| Crystal | Space group | Functional | Result |
|---|---|---|---|
| (NH4)2CO3·H2O | #62 | r2SCAN+rVV10 | electrons per atom (filled shells, N 2p) 4.3; band centre from the valence band top (filled shells, N 2p) -6.93 eV |
| Co3SrSi7 | #167 | r2SCAN | electrons per atom (filled shells, Co 3d) 8.1; band centre from the Fermi level (filled shells, Co 3d) -1.82 eV; electrons per atom (filled shells, Si 3p) 2.8; band centre from the Fermi level (filled shells, Si 3p) -4.27 eV |
| C16H8F4I2N4 | P-1 | r2SCAN+rVV10 | electrons per atom (filled shells, C 2p) 2.6; band centre from the valence band top (filled shells, C 2p) -5.43 eV; electrons per atom (filled shells, H 1s) 0.7; band centre from the valence band top (filled shells, H 1s) -6.25 eV; electrons per atom (filled shells, N 2p) 3.4; band centre from the valence band top (filled shells, N 2p) -4.37 eV |
| Ga2MgLa8 | #71 | r2SCAN | electrons per atom (filled shells, Ga 4p) 2.0; band centre from the Fermi level (filled shells, Ga 4p) -1.42 eV |
| PaCs2At6 | #225 | r2SCAN+rVV10 | electrons per atom (filled shells, At 6p) 5.3; band centre from the valence band top (filled shells, At 6p) -2.43 eV |
| La2C2O | #15 | r2SCAN | electrons per atom (filled shells, O 2p) 4.8; band centre from the Fermi level (filled shells, O 2p) -4.19 eV |
| NiYBC | #129 | r2SCAN | electrons per atom (filled shells, Y 4d) 1.9; electrons per atom (filled shells, Ni 3d) 8.8; band centre from the Fermi level (filled shells, Ni 3d) -2.36 eV; electrons per atom (filled shells, B 2p) 2.6; electrons per atom (filled shells, C 2p) 3.3; band centre from the Fermi level (filled shells, C 2p) -2.87 eV |
| Ga3Au4Ag2 | #64 | r2SCAN | electrons per atom (filled shells, Ga 4p) 2.4; band centre from the Fermi level (filled shells, Ga 4p) -4.00 eV |
| Zr2CrRh | P4/mmm | r2SCAN | electrons per atom (filled shells, Zr 4d) 3.0; band centre from the Fermi level (filled shells, Zr 4d) -2.34 eV; electrons per atom (filled shells, Cr 3d) 5.1; band centre from the Fermi level (filled shells, Cr 3d) -1.77 eV; electrons per atom (filled shells, Rh 4d) 8.3; band centre from the Fermi level (filled shells, Rh 4d) -3.16 eV |
| NdSeF | P4/nmm | r2SCAN | electrons per atom (filled shells, Nd 5d) 1.5; band centre from the valence band top (filled shells, Nd 5d) -3.42 eV; electrons per atom (filled shells, Se 4p) 4.7; band centre from the valence band top (filled shells, Se 4p) -1.78 eV; electrons per atom (filled shells, F 2p) 5.6; band centre from the valence band top (filled shells, F 2p) -6.03 eV |
| UCrYO6 | #163 | r2SCAN+U | electrons per atom (filled shells, Y 4d) 1.0; band centre from the valence band top (filled shells, Y 4d) -3.45 eV; electrons per atom (filled shells, Cr 3d) 4.1; band centre from the valence band top (filled shells, Cr 3d) -2.08 eV; electrons per atom (filled shells, U 6d) 1.7; band centre from the valence band top (filled shells, U 6d) -4.21 eV |
| InIrHo | #189 | r2SCAN | electrons per atom (filled shells, In 5p) 2.1; band centre from the Fermi level (filled shells, In 5p) -3.07 eV |
| HgCd2Te3 | Cc | r2SCAN+rVV10 | electrons per atom (filled shells, Hg 5d) 10; band centre from the valence band top (filled shells, Hg 5d) -6.73 eV; electrons per atom (filled shells, Cd 4d) 10; band centre from the valence band top (filled shells, Cd 4d) -8.45 eV; electrons per atom (filled shells, Te 5s) 1.9; band centre from the valence band top (filled shells, Te 5s) -11.00 eV |
| Sn6Mg5Ca | #71 | r2SCAN | electrons per atom (filled shells, Sn 5s) 1.7; band centre from the Fermi level (filled shells, Sn 5s) -7.20 eV; electrons per atom (filled shells, Sn 5p) 3.3; band centre from the Fermi level (filled shells, Sn 5p) -2.86 eV |
| Ga2Mn3Lu3Si | #189 | r2SCAN | electrons per atom (filled shells, Lu 5d) 2.3; band centre from the Fermi level (filled shells, Lu 5d) -2.28 eV; electrons per atom (filled shells, Lu 4f) 14; band centre from the Fermi level (filled shells, Lu 4f) -4.70 eV; electrons per atom (filled shells, Mn 3d) 5.5; band centre from the Fermi level (filled shells, Mn 3d) -3.08 eV |
| Pd9Mg2Sb | #123 | r2SCAN | electrons per atom (filled shells, Pd 4d) 9.4; band centre from the Fermi level (filled shells, Pd 4d) -2.60 eV; electrons per atom (filled shells, Sb 5s) 1.6; band centre from the Fermi level (filled shells, Sb 5s) -9.61 eV; electrons per atom (filled shells, Sb 5p) 3.0; band centre from the Fermi level (filled shells, Sb 5p) -4.87 eV |